Relaxed structures from a DFT study of Ir on Nb's site at the 1/2⟨111⟩ screw dislocation in Nb (Im-3m)

They can include metastable forms and reference structures, such as a clean host or a free molecule. Learned potentials proposed many of the starting structures, and made any amorphous part.

The defect in the dipole's cell (IrNb404), relaxed in PBEsol with the first 222 atoms held:
405
Lattice="20.0833 -20.8592 1.4861 20.0833 20.8592 -1.4861 0 0 8.5031" pbc="T T T"
Nb 20.99 17.399 -1.175
Nb 11.526 10.426 -0.655
Nb 15.645 8.146 -0.403
Nb 15.648 12.7 -0.422
Nb 23.69 12.772 -0.394
Nb 19.711 10.424 -0.332
Nb 19.703 15.042 -0.294
Nb 15.62 3.591 -0.241
Nb 6.013 5.881 -0.106
Nb 19.572 19.676 -0.13
Nb 15.473 -1.025 0.122
Nb 10.142 3.651 0.221
Nb 10.147 8.156 0.206
Nb 4.822 -1.022 0.353
Nb 26.31 12.783 0.428
Nb 14.277 5.873 0.534
Nb 14.278 10.423 0.451
Nb 11.457 -8.085 0.644
Nb 11.462 -3.385 0.558
Nb 18.362 8.129 0.621
Nb 18.365 12.718 0.604
Nb 22.359 15.099 0.624
Nb 8.775 1.329 0.714
Nb 4.669 3.598 0.686
Nb 18.322 17.317 0.713
Nb 7.535 -5.726 0.917
Nb 14.212 1.311 0.86
Nb 8.76 5.883 1.038
Nb 18.024 -5.757 1.225
Nb 3.562 -3.392 1.203
Nb 7.447 -1.036 1.178
Nb 18.022 -15.104 1.255
Nb 22.016 -12.722 1.275
Nb 18.009 -10.43 1.293
Nb 14.088 -3.372 1.294
Nb 12.903 8.155 1.34
Nb 26.103 -10.428 1.428
Nb 14.072 -8.076 1.438
Nb 3.401 1.272 1.47
Nb 12.898 3.611 1.486
Nb 17.011 10.423 1.508
Nb 24.991 15.132 1.475
Nb 17.003 5.857 1.586
Nb 21.047 12.747 1.558
Nb 17.01 14.989 1.551
Nb 10.148 -5.739 1.67
Nb 10.145 -1.034 1.655
Nb 20.99 17.399 1.659
Nb 7.389 3.617 1.793
Nb 20.809 -19.681 2.008
Nb 6.207 -3.37 2.03
Nb 16.736 -3.391 2.119
Nb 12.847 -1.041 2.131
Nb 20.678 -15.047 2.173
Nb 20.67 -10.429 2.211
Nb 11.53 5.879 2.225
Nb 11.526 10.426 2.18
Nb 16.691 -12.777 2.273
Nb 24.733 -12.705 2.3
Nb 16.692 -8.084 2.259
Nb 2.158 -1.094 2.29
Nb 12.761 -5.727 2.421
Nb 6.077 1.315 2.434
Nb 15.645 8.146 2.431
Nb 15.648 12.7 2.413
Nb 23.69 12.772 2.44
Nb 28.855 -10.43 2.534
Nb 19.711 10.424 2.502
Nb 19.703 15.042 2.541
Nb 11.511 1.324 2.578
Nb 15.62 3.591 2.593
Nb 8.84 -8.084 2.707
Nb 6.013 5.881 2.729
Nb 19.572 19.676 2.705
Nb 8.831 -3.384 2.768
Nb 15.473 -1.025 2.956
Nb 10.147 8.156 3.04
Nb 19.392 -17.403 3.054
Nb 19.336 -8.107 3.14
Nb 10.142 3.651 3.055
Nb 23.371 -14.994 3.162
Nb 19.334 -12.752 3.156
Nb 23.37 -10.428 3.205
Nb 15.388 -5.726 3.211
Nb 4.822 -1.022 3.187
Nb 15.38 -10.431 3.275
Nb 14.278 10.423 3.285
Nb 26.31 12.783 3.262
Nb 27.473 -12.699 3.39
Nb 11.462 -3.385 3.392
Nb 14.277 5.873 3.369
Nb 18.365 12.718 3.439
Nb 11.457 -8.085 3.478
Nb 8.775 1.329 3.548
Nb 4.669 3.598 3.52
Nb 18.362 8.129 3.456
Nb 22.359 15.099 3.459
Nb 18.322 17.317 3.547
Nb 14.212 1.311 3.694
Nb 7.535 -5.726 3.752
Nb 8.76 5.883 3.872
Nb 22.059 -17.322 4
Nb 3.562 -3.392 4.038
Nb 7.447 -1.036 4.012
Nb 18.022 -15.104 4.089
Nb 22.016 -12.722 4.109
Nb 18.009 -10.43 4.128
Nb 18.024 -5.757 4.059
Nb 14.088 -3.372 4.128
Nb 12.903 8.155 4.175
Nb 26.103 -10.428 4.262
Nb 14.072 -8.076 4.272
Nb 3.401 1.272 4.305
Nb 12.898 3.611 4.321
Nb 17.011 10.423 4.342
Nb 24.991 15.132 4.309
Nb 17.003 5.857 4.421
Nb 21.047 12.747 4.392
Nb 17.01 14.989 4.386
Nb 10.148 -5.739 4.504
Nb 10.145 -1.034 4.489
Nb 20.99 17.399 4.494
Nb 7.389 3.617 4.627
Nb 20.809 -19.681 4.843
Nb 6.207 -3.37 4.864
Nb 20.678 -15.047 5.007
Nb 20.67 -10.429 5.046
Nb 16.736 -3.391 4.953
Nb 12.847 -1.041 4.966
Nb 11.526 10.426 5.014
Nb 16.691 -12.777 5.107
Nb 24.733 -12.705 5.135
Nb 16.692 -8.084 5.093
Nb 2.158 -1.094 5.124
Nb 11.53 5.879 5.059
Nb 15.648 12.7 5.247
Nb 12.761 -5.727 5.255
Nb 6.077 1.315 5.268
Nb 15.645 8.146 5.265
Nb 19.711 10.424 5.336
Nb 23.69 12.772 5.275
Nb 28.855 -10.43 5.368
Nb 11.511 1.324 5.412
Nb 15.62 3.591 5.428
Nb 19.703 15.042 5.375
Nb 8.84 -8.084 5.541
Nb 19.572 19.676 5.539
Nb 8.831 -3.384 5.602
Nb 6.013 5.881 5.563
Nb 15.473 -1.025 5.79
Nb 19.392 -17.404 5.888
Nb 10.142 3.651 5.89
Nb 10.147 8.156 5.874
Nb 23.371 -14.994 5.996
Nb 19.334 -12.752 5.99
Nb 23.37 -10.427 6.039
Nb 19.336 -8.107 5.975
Nb 15.388 -5.726 6.045
Nb 4.822 -1.022 6.022
Nb 15.38 -10.431 6.11
Nb 14.278 10.423 6.12
Nb 26.31 12.783 6.096
Nb 27.473 -12.699 6.225
Nb 11.462 -3.385 6.226
Nb 14.277 5.873 6.203
Nb 11.457 -8.085 6.313
Nb 18.362 8.129 6.29
Nb 18.365 12.718 6.273
Nb 22.359 15.099 6.293
Nb 8.775 1.329 6.382
Nb 4.669 3.598 6.355
Nb 18.322 17.317 6.382
Nb 14.212 1.311 6.529
Nb 7.535 -5.726 6.586
Nb 8.76 5.883 6.706
Nb 22.059 -17.322 6.834
Nb 7.447 -1.036 6.847
Nb 18.022 -15.104 6.923
Nb 22.016 -12.722 6.943
Nb 18.024 -5.757 6.894
Nb 3.562 -3.392 6.872
Nb 18.009 -10.43 6.962
Nb 14.088 -3.372 6.962
Nb 12.903 8.155 7.009
Nb 26.103 -10.428 7.097
Nb 14.072 -8.075 7.106
Nb 3.401 1.272 7.139
Nb 24.991 15.132 7.143
Nb 12.898 3.611 7.155
Nb 17.011 10.423 7.177
Nb 21.047 12.747 7.226
Nb 17.01 14.989 7.22
Nb 10.148 -5.739 7.339
Nb 10.145 -1.034 7.324
Nb 17.003 5.857 7.255
Nb 7.389 3.617 7.461
Nb 20.809 -19.681 7.677
Nb 6.207 -3.37 7.699
Nb 20.678 -15.047 7.841
Nb 16.736 -3.391 7.787
Nb 12.847 -1.041 7.8
Nb 16.691 -12.777 7.942
Nb 20.67 -10.429 7.88
Nb 16.692 -8.084 7.927
Nb 11.53 5.879 7.894
Nb 24.733 -12.705 7.969
Nb 2.158 -1.094 7.958
Nb 12.761 -5.727 8.089
Nb 6.077 1.315 8.103
Nb 28.855 -10.43 8.202
Nb 11.511 1.324 8.247
Nb 8.84 -8.084 8.375
Nb 8.831 -3.384 8.437
Nb 19.392 -17.403 8.723
Nb 23.371 -14.994 8.831
Nb 19.334 -12.752 8.824
Nb 19.336 -8.107 8.809
Nb 15.38 -10.431 8.944
Nb 23.37 -10.427 8.874
Nb 15.388 -5.726 8.88
Nb 27.473 -12.699 9.059
Nb 22.059 -17.322 9.669
Nb 27.618 10.421 -0.591
Nb 23.69 8.079 -0.382
Nb 19.699 5.807 -0.263
Nb 19.57 1.175 -0.068
Nb 34.166 3.361 -0.147
Nb 30.168 1.031 0.204
Nb 30.22 5.709 0.215
Nb 27.486 -3.587 0.39
Nb 36.978 -1.275 0.41
Nb 26.31 8.067 0.448
Nb 26.284 3.369 0.586
Nb 22.373 10.426 0.587
Nb 32.922 1.031 0.701
Nb 36.818 3.388 0.677
Nb 22.355 5.755 0.654
Nb 31.62 -5.888 0.842
Nb 22.25 1.092 0.848
Nb 18.316 3.532 0.762
Nb 26.194 -1.264 0.996
Nb 18.141 -1.097 1.013
Nb 32.835 5.709 0.964
Nb 22.078 -3.533 1.111
Nb 35.712 -3.601 1.193
Nb 31.599 -1.316 1.163
Nb 28.926 8.064 1.239
Nb 22.021 -8.132 1.259
Nb 26.105 -5.863 1.341
Nb 28.898 3.361 1.327
Nb 12.907 12.696 1.323
Nb 25.004 10.425 1.439
Nb 14.068 -12.794 1.451
Nb 35.554 1.018 1.528
Nb 24.985 5.728 1.51
Nb 21.044 8.103 1.573
Nb 10.148 -10.437 1.683
Nb 30.231 -8.16 1.672
Nb 30.249 -3.667 1.662
Nb 24.911 1.041 1.743
Nb 20.988 3.452 1.699
Nb 16.893 1.266 1.821
Nb 20.822 -1.181 1.937
Nb 31.531 3.362 1.943
Nb 34.369 -5.884 1.984
Nb 31.54 8.072 2.008
Nb 20.687 -5.812 2.139
Nb 24.771 -3.582 2.116
Nb 28.905 -1.379 2.186
Nb 27.619 10.422 2.244
Nb 24.738 -8.146 2.282
Nb 34.304 -1.319 2.281
Nb 27.616 5.699 2.297
Nb 38.223 1.089 2.423
Nb 12.763 -10.436 2.472
Nb 28.848 -5.881 2.488
Nb 27.561 1.017 2.517
Nb 23.69 8.079 2.456
Nb 23.651 3.386 2.591
Nb 19.698 5.807 2.572
Nb 34.173 3.362 2.685
Nb 19.571 1.175 2.762
Nb 32.996 -3.623 2.921
Nb 23.511 -1.257 2.875
Nb 19.402 -3.458 3.004
Nb 30.237 1.016 3.037
Nb 23.383 -5.855 3.125
Nb 30.232 5.726 3.055
Nb 15.385 -15.14 3.24
Nb 27.483 -3.61 3.232
Nb 36.983 -1.277 3.243
Nb 26.312 8.068 3.281
Nb 27.476 -8.156 3.372
Nb 26.295 3.351 3.422
Nb 22.373 10.426 3.421
Nb 32.937 1.029 3.537
Nb 36.822 3.388 3.511
Nb 22.356 5.751 3.489
Nb 18.315 3.532 3.595
Nb 31.623 -5.891 3.678
Nb 22.238 1.089 3.688
Nb 18.141 -1.096 3.846
Nb 32.84 5.711 3.798
Nb 22.077 -3.528 3.942
Nb 26.188 -1.291 3.85
Nb 35.712 -3.602 4.028
Nb 31.618 -1.337 4.006
Nb 22.02 -8.132 4.093
Nb 28.922 8.066 4.075
Nb 26.109 -5.866 4.178
Nb 28.907 3.354 4.156
Nb 12.907 12.696 4.158
Nb 14.069 -12.793 4.286
Nb 24.989 5.725 4.338
Nb 25.004 10.425 4.275
Nb 35.563 1.018 4.36
Nb 21.045 8.103 4.408
Nb 10.149 -10.437 4.517
Nb 30.233 -8.162 4.508
Nb 30.244 -3.657 4.496
Nb 20.986 3.453 4.532
Nb 24.924 1.03 4.583
Nb 16.891 1.267 4.655
Nb 34.371 -5.888 4.82
Nb 20.816 -1.185 4.771
Nb 31.544 3.378 4.779
Nb 31.539 8.072 4.844
Nb 24.769 -3.587 4.942
Nb 20.687 -5.81 4.974
Nb 28.887 -1.326 4.999
Nb 24.738 -8.146 5.118
Nb 34.306 -1.322 5.118
Nb 27.617 5.7 5.137
Nb 27.62 10.42 5.078
Nb 12.764 -10.435 5.306
Nb 28.852 -5.88 5.324
Nb 38.222 1.089 5.259
Nb 23.689 8.079 5.29
Nb 23.648 3.381 5.424
Nb 19.698 5.807 5.406
Nb 27.562 1.024 5.473
Nb 34.171 3.365 5.519
Nb 19.57 1.175 5.596
Nb 23.51 -1.255 5.716
Nb 32.992 -3.623 5.758
Nb 19.4 -3.458 5.839
Nb 30.288 1.028 5.856
Nb 30.229 5.723 5.881
Nb 23.385 -5.854 5.961
Nb 15.387 -15.138 6.075
Nb 27.49 -3.588 6.066
Nb 36.979 -1.277 6.079
Nb 26.31 8.062 6.116
Nb 27.477 -8.153 6.207
Nb 26.278 3.359 6.261
Nb 36.819 3.39 6.347
Nb 22.357 5.751 6.323
Nb 22.374 10.425 6.255
Nb 32.946 1.031 6.369
Nb 18.315 3.533 6.43
Nb 31.618 -5.882 6.51
Nb 22.231 1.092 6.515
Nb 32.837 5.714 6.634
Nb 26.177 -1.279 6.68
Nb 18.141 -1.096 6.682
Nb 22.082 -3.53 6.778
Nb 31.589 -1.332 6.849
Nb 22.022 -8.13 6.927
Nb 35.711 -3.603 6.863
Nb 28.925 8.067 6.905
Nb 26.108 -5.859 7.012
Nb 28.89 3.343 7.009
Nb 12.907 12.695 6.991
Nb 14.07 -12.791 7.122
Nb 25.005 10.426 7.109
Nb 35.559 1.019 7.197
Nb 24.992 5.712 7.178
Nb 21.044 8.103 7.241
Nb 30.232 -8.158 7.342
Nb 30.234 -3.644 7.329
Nb 10.15 -10.436 7.352
Nb 24.9 1.034 7.419
Nb 20.982 3.452 7.367
Nb 16.891 1.267 7.489
Nb 20.815 -1.183 7.604
Nb 31.528 3.367 7.618
Nb 34.367 -5.884 7.653
Nb 31.536 8.07 7.68
Nb 20.687 -5.809 7.809
Nb 24.778 -3.564 7.783
Nb 28.839 -1.262 7.831
Nb 24.739 -8.144 7.952
Nb 34.297 -1.318 7.954
Nb 27.612 5.707 7.968
Nb 12.764 -10.435 8.14
Nb 38.223 1.09 8.093
Nb 28.849 -5.873 8.156
Ir 27.46 1.092 8.246
Nb 23.641 3.389 8.259
Nb 23.501 -1.254 8.548
Nb 32.988 -3.617 8.588
Nb 19.4 -3.457 8.674
Nb 23.385 -5.851 8.792
Nb 15.386 -15.139 8.91
Nb 27.476 -8.154 9.04

The defect in the dipole's cell (IrNb404), relaxed in PBEsol with the first 222 atoms held:
405
Lattice="20.0833 -20.8592 1.4861 20.0833 20.8592 -1.4861 0 0 8.5031" pbc="T T T"
Nb 20.99 17.399 -1.175
Nb 27.617 10.427 -0.593
Nb 15.645 8.146 -0.403
Nb 23.69 12.772 -0.394
Nb 19.699 5.807 -0.261
Nb 19.711 10.424 -0.332
Nb 19.703 15.042 -0.294
Nb 15.62 3.591 -0.241
Nb 6.013 5.881 -0.106
Nb 15.473 -1.025 0.122
Nb 10.142 3.651 0.221
Nb 10.147 8.156 0.206
Nb 4.822 -1.022 0.353
Nb 26.31 12.783 0.428
Nb 14.277 5.873 0.534
Nb 11.457 -8.085 0.644
Nb 11.462 -3.385 0.558
Nb 18.362 8.129 0.621
Nb 22.372 10.425 0.586
Nb 18.365 12.718 0.604
Nb 22.359 15.099 0.624
Nb 8.775 1.329 0.714
Nb 4.669 3.598 0.686
Nb 18.316 3.533 0.764
Nb 7.535 -5.726 0.917
Nb 14.212 1.311 0.86
Nb 8.76 5.883 1.038
Nb 18.024 -5.757 1.225
Nb 3.562 -3.392 1.203
Nb 7.447 -1.036 1.178
Nb 18.022 -15.104 1.255
Nb 22.016 -12.722 1.275
Nb 18.009 -10.43 1.293
Nb 14.088 -3.372 1.294
Nb 12.903 8.155 1.34
Nb 14.072 -8.076 1.438
Nb 25.001 10.426 1.438
Nb 3.401 1.272 1.47
Nb 12.898 3.611 1.486
Nb 17.011 10.423 1.508
Nb 24.991 15.132 1.475
Nb 17.003 5.857 1.586
Nb 21.045 8.102 1.573
Nb 21.047 12.747 1.558
Nb 10.149 -10.432 1.682
Nb 10.148 -5.739 1.67
Nb 10.145 -1.034 1.655
Nb 20.99 17.399 1.659
Nb 16.892 1.268 1.823
Nb 7.389 3.617 1.793
Nb 20.809 -19.681 2.008
Nb 6.207 -3.37 2.03
Nb 16.736 -3.391 2.119
Nb 12.847 -1.041 2.131
Nb 20.678 -15.047 2.173
Nb 20.67 -10.429 2.211
Nb 11.53 5.879 2.225
Nb 27.617 10.427 2.242
Nb 16.691 -12.777 2.273
Nb 24.733 -12.705 2.3
Nb 16.692 -8.084 2.259
Nb 2.158 -1.094 2.29
Nb 12.761 -5.727 2.421
Nb 6.077 1.315 2.434
Nb 15.645 8.146 2.431
Nb 23.69 12.772 2.44
Nb 12.764 -10.432 2.472
Nb 19.711 10.424 2.502
Nb 19.703 15.042 2.541
Nb 11.511 1.324 2.578
Nb 15.62 3.591 2.593
Nb 19.699 5.807 2.573
Nb 8.84 -8.084 2.707
Nb 6.013 5.881 2.729
Nb 8.831 -3.384 2.768
Nb 15.473 -1.025 2.956
Nb 10.147 8.156 3.04
Nb 19.392 -17.403 3.054
Nb 19.336 -8.107 3.14
Nb 10.142 3.651 3.055
Nb 23.371 -14.994 3.162
Nb 19.334 -12.752 3.156
Nb 15.388 -5.726 3.211
Nb 4.822 -1.022 3.187
Nb 15.38 -10.431 3.275
Nb 26.31 12.783 3.262
Nb 27.473 -12.699 3.39
Nb 11.462 -3.385 3.392
Nb 14.277 5.873 3.369
Nb 22.372 10.425 3.42
Nb 18.365 12.718 3.439
Nb 11.457 -8.085 3.478
Nb 8.775 1.329 3.548
Nb 4.669 3.598 3.52
Nb 18.362 8.129 3.456
Nb 22.359 15.099 3.459
Nb 18.316 3.533 3.599
Nb 14.212 1.311 3.694
Nb 7.535 -5.726 3.752
Nb 8.76 5.883 3.872
Nb 22.059 -17.322 4
Nb 3.562 -3.392 4.038
Nb 7.447 -1.036 4.012
Nb 18.022 -15.104 4.089
Nb 22.016 -12.722 4.109
Nb 18.009 -10.43 4.128
Nb 18.024 -5.757 4.059
Nb 14.088 -3.372 4.128
Nb 12.903 8.155 4.175
Nb 14.072 -8.076 4.272
Nb 3.401 1.272 4.305
Nb 12.898 3.611 4.321
Nb 17.011 10.423 4.342
Nb 25.001 10.426 4.272
Nb 24.991 15.132 4.309
Nb 17.003 5.857 4.421
Nb 21.044 8.102 4.407
Nb 21.047 12.747 4.392
Nb 10.149 -10.432 4.517
Nb 10.148 -5.739 4.504
Nb 10.145 -1.034 4.489
Nb 20.99 17.399 4.494
Nb 7.389 3.617 4.627
Nb 16.892 1.268 4.657
Nb 20.809 -19.681 4.843
Nb 6.207 -3.37 4.864
Nb 20.678 -15.047 5.007
Nb 20.67 -10.429 5.046
Nb 16.736 -3.391 4.953
Nb 12.847 -1.041 4.966
Nb 16.691 -12.777 5.107
Nb 24.733 -12.705 5.135
Nb 16.692 -8.084 5.093
Nb 2.158 -1.094 5.124
Nb 11.53 5.879 5.059
Nb 27.617 10.427 5.076
Nb 12.764 -10.432 5.306
Nb 12.761 -5.727 5.255
Nb 6.077 1.315 5.268
Nb 15.645 8.146 5.265
Nb 19.711 10.424 5.336
Nb 23.69 12.772 5.275
Nb 11.511 1.324 5.412
Nb 15.62 3.591 5.428
Nb 19.699 5.807 5.407
Nb 19.703 15.042 5.375
Nb 8.84 -8.084 5.541
Nb 8.831 -3.384 5.602
Nb 6.013 5.881 5.563
Nb 15.473 -1.025 5.79
Nb 19.392 -17.404 5.888
Nb 10.142 3.651 5.89
Nb 10.147 8.156 5.874
Nb 23.371 -14.994 5.996
Nb 19.334 -12.752 5.99
Nb 19.336 -8.107 5.975
Nb 15.388 -5.726 6.045
Nb 4.822 -1.022 6.022
Nb 15.38 -10.431 6.11
Nb 26.31 12.783 6.096
Nb 27.473 -12.699 6.225
Nb 11.462 -3.385 6.226
Nb 14.277 5.873 6.203
Nb 11.457 -8.085 6.313
Nb 18.362 8.129 6.29
Nb 22.372 10.425 6.254
Nb 18.365 12.718 6.273
Nb 22.359 15.099 6.293
Nb 8.775 1.329 6.382
Nb 18.316 3.533 6.433
Nb 4.669 3.598 6.355
Nb 14.212 1.311 6.529
Nb 7.535 -5.726 6.586
Nb 8.76 5.883 6.706
Nb 22.059 -17.322 6.834
Nb 7.447 -1.036 6.847
Nb 18.022 -15.104 6.923
Nb 22.016 -12.722 6.943
Nb 18.024 -5.757 6.894
Nb 3.562 -3.392 6.872
Nb 18.009 -10.43 6.962
Nb 14.088 -3.372 6.962
Nb 12.903 8.155 7.009
Nb 14.072 -8.075 7.106
Nb 3.401 1.272 7.139
Nb 25.001 10.426 7.107
Nb 24.991 15.132 7.143
Nb 12.898 3.611 7.155
Nb 21.045 8.102 7.242
Nb 17.011 10.423 7.177
Nb 21.047 12.747 7.226
Nb 10.148 -5.739 7.339
Nb 10.145 -1.034 7.324
Nb 17.003 5.857 7.255
Nb 10.149 -10.432 7.351
Nb 16.892 1.268 7.491
Nb 7.389 3.617 7.461
Nb 20.809 -19.681 7.677
Nb 6.207 -3.37 7.699
Nb 20.678 -15.047 7.841
Nb 16.736 -3.391 7.787
Nb 12.847 -1.041 7.8
Nb 16.691 -12.777 7.942
Nb 20.67 -10.429 7.88
Nb 16.692 -8.084 7.927
Nb 11.53 5.879 7.894
Nb 24.733 -12.705 7.969
Nb 2.158 -1.094 7.958
Nb 12.764 -10.432 8.14
Nb 12.761 -5.727 8.089
Nb 6.077 1.315 8.103
Nb 11.511 1.324 8.247
Nb 8.84 -8.084 8.375
Nb 8.831 -3.384 8.437
Nb 19.392 -17.403 8.723
Nb 23.371 -14.994 8.831
Nb 19.334 -12.752 8.824
Nb 19.336 -8.107 8.809
Nb 15.38 -10.431 8.944
Nb 15.388 -5.726 8.88
Nb 27.473 -12.699 9.059
Nb 22.059 -17.322 9.669
Nb 11.526 10.426 -0.656
Nb 23.689 8.081 -0.379
Nb 15.649 12.705 -0.426
Nb 23.646 3.386 -0.24
Nb 34.166 3.357 -0.152
Nb 19.575 1.175 -0.068
Nb 19.57 19.677 -0.128
Nb 30.196 0.989 0.247
Nb 30.237 5.722 0.215
Nb 27.5 -3.58 0.375
Nb 36.973 -1.276 0.407
Nb 26.311 8.072 0.443
Nb 14.278 10.427 0.449
Nb 26.287 3.378 0.59
Nb 32.906 1.027 0.704
Nb 36.815 3.382 0.676
Nb 22.356 5.754 0.654
Nb 18.32 17.32 0.712
Nb 31.622 -5.887 0.829
Nb 22.254 1.086 0.86
Nb 26.181 -1.311 1.035
Nb 18.144 -1.095 1.016
Nb 32.846 5.718 0.96
Nb 22.082 -3.532 1.116
Nb 31.575 -1.353 1.13
Nb 35.703 -3.591 1.187
Nb 28.926 8.075 1.237
Nb 22.02 -8.132 1.258
Nb 26.114 -5.88 1.347
Nb 28.917 3.366 1.327
Nb 12.91 12.693 1.32
Nb 26.102 -10.428 1.428
Nb 14.072 -12.791 1.45
Nb 35.549 1.012 1.527
Nb 24.992 5.723 1.506
Nb 17.007 14.996 1.547
Nb 30.232 -8.16 1.668
Nb 30.254 -3.683 1.677
Nb 20.989 3.45 1.705
Nb 24.921 1.024 1.756
Nb 20.819 -1.183 1.944
Nb 34.365 -5.878 1.977
Nb 31.547 3.375 1.954
Nb 31.543 8.077 2.006
Nb 20.689 -5.81 2.14
Nb 24.784 -3.591 2.12
Nb 28.86 -1.327 2.073
Nb 11.527 10.422 2.177
Nb 24.739 -8.148 2.284
Nb 34.294 -1.315 2.278
Nb 27.622 5.721 2.295
Nb 38.22 1.088 2.425
Nb 15.653 12.702 2.408
Nb 28.853 -10.43 2.532
Nb 28.854 -5.883 2.486
Nb 23.69 8.08 2.454
Nb 27.539 1.042 2.566
Nb 23.64 3.391 2.595
Nb 34.167 3.359 2.68
Nb 19.571 19.677 2.707
Nb 19.571 1.175 2.766
Nb 32.983 -3.616 2.906
Nb 23.494 -1.27 2.9
Nb 19.399 -3.458 3.006
Nb 30.236 5.729 3.048
Nb 23.385 -5.855 3.125
Nb 30.213 1.007 3.085
Nb 15.389 -15.142 3.238
Nb 23.37 -10.426 3.206
Nb 27.499 -3.602 3.223
Nb 36.976 -1.275 3.242
Nb 26.312 8.074 3.279
Nb 14.28 10.424 3.285
Nb 27.482 -8.158 3.374
Nb 26.286 3.379 3.422
Nb 32.927 1.029 3.536
Nb 36.818 3.384 3.51
Nb 22.354 5.754 3.489
Nb 18.319 17.319 3.548
Nb 31.626 -5.899 3.671
Nb 22.248 1.088 3.696
Nb 18.141 -1.095 3.85
Nb 32.847 5.719 3.796
Nb 26.189 -1.31 3.863
Nb 35.706 -3.596 4.021
Nb 22.076 -3.535 3.953
Nb 31.569 -1.34 3.969
Nb 22.02 -8.13 4.095
Nb 28.927 8.075 4.072
Nb 26.11 -5.88 4.173
Nb 28.922 3.376 4.167
Nb 12.909 12.695 4.151
Nb 14.073 -12.79 4.285
Nb 26.103 -10.427 4.264
Nb 24.991 5.725 4.337
Nb 35.549 1.013 4.364
Nb 17.006 14.994 4.383
Nb 30.236 -8.168 4.504
Nb 30.24 -3.649 4.506
Nb 20.987 3.449 4.541
Nb 24.91 1.023 4.593
Nb 34.368 -5.881 4.813
Nb 20.817 -1.184 4.779
Nb 31.55 3.373 4.78
Nb 31.544 8.077 4.842
Nb 20.688 -5.808 4.975
Nb 24.778 -3.582 4.958
Nb 28.86 -1.333 5.043
Nb 11.528 10.424 5.013
Nb 24.74 -8.146 5.119
Nb 34.294 -1.318 5.104
Nb 27.624 5.718 5.132
Nb 15.65 12.702 5.243
Nb 28.86 -5.876 5.322
Nb 38.219 1.088 5.259
Nb 23.691 8.078 5.29
Nb 28.855 -10.429 5.368
Nb 27.517 1.073 5.39
Nb 23.644 3.385 5.432
Nb 34.167 3.36 5.517
Nb 19.569 19.677 5.541
Nb 19.571 1.175 5.601
Nb 32.975 -3.615 5.745
Nb 23.498 -1.265 5.725
Nb 19.397 -3.458 5.842
Nb 30.205 1.017 5.921
Nb 30.239 5.724 5.884
Nb 23.372 -10.423 6.04
Nb 23.391 -5.853 5.962
Nb 15.389 -15.141 6.072
Nb 27.496 -3.612 6.054
Nb 36.974 -1.275 6.079
Nb 26.313 8.07 6.113
Nb 14.28 10.423 6.118
Nb 27.482 -8.151 6.211
Nb 26.293 3.371 6.264
Nb 36.815 3.384 6.345
Nb 22.356 5.751 6.323
Nb 32.914 1.014 6.368
Nb 18.318 17.319 6.382
Nb 31.627 -5.9 6.5
Nb 22.248 1.083 6.531
Nb 32.846 5.717 6.632
Nb 26.215 -1.32 6.712
Nb 18.142 -1.094 6.685
Nb 22.077 -3.532 6.782
Nb 31.547 -1.345 6.807
Nb 22.021 -8.129 6.928
Nb 35.701 -3.593 6.854
Nb 28.927 8.076 6.905
Nb 26.119 -5.863 7.018
Nb 28.923 3.364 7.011
Nb 12.907 12.697 6.99
Nb 14.072 -12.79 7.119
Nb 26.104 -10.424 7.098
Nb 35.546 1.013 7.197
Nb 24.994 5.719 7.171
Nb 17.007 14.994 7.217
Nb 30.236 -8.162 7.34
Nb 30.222 -3.625 7.339
Nb 24.933 1.019 7.431
Nb 20.99 3.45 7.374
Nb 34.366 -5.881 7.645
Nb 20.821 -1.185 7.616
Nb 31.545 3.36 7.625
Nb 31.541 8.076 7.675
Nb 20.689 -5.808 7.81
Nb 24.78 -3.586 7.79
Ir 28.829 -1.37 7.817
Nb 34.279 -1.314 7.936
Nb 24.74 -8.144 7.95
Nb 27.623 5.72 7.967
Nb 38.217 1.088 8.093
Nb 28.854 -10.428 8.202
Nb 28.861 -5.866 8.153
Nb 27.564 0.997 8.235
Nb 32.977 -3.61 8.566
Nb 23.513 -1.27 8.558
Nb 19.4 -3.458 8.676
Nb 23.389 -5.858 8.798
Nb 15.388 -15.143 8.907
Nb 23.37 -10.427 8.875
Nb 27.478 -8.156 9.041
